Compound, Symmetry, Case, Functional, WF [eV]
(001)-oriented AuCu₂ surface, No. 141, 23.0 Å film, DFT (r2SCAN), 4.72
(100)-oriented LaRu₂Si₂N surface, No. 139, 8.1 Å film, DFT (r2SCAN), 4.26
(11-20)-oriented CoCuSn₂ surface, No. 187, 8.0 Å film, DFT-PBEsol, 4.60
(010)-oriented LaIrIn₂ surface, No. 63, 5.1 Å film, hybrid DFT (HSE06), 2.93
(100)-oriented RhSn₄ surface, No. 125, 12.6 Å film, r2SCAN+SOC, 4.28
LiBa2RuO6, Fm-3m, "(110) surface, 11.3 Å film", r2SCAN+D3(BJ)-ATM, 5.06
(11-20)-oriented HgP₂ surface, No. 8, 6.7 Å film, DFT (r2SCAN), 4.81
(100)-oriented Y₂Rh₂Au surface, No. 127, 10.7 Å film, DFT-PBEsol, 3.27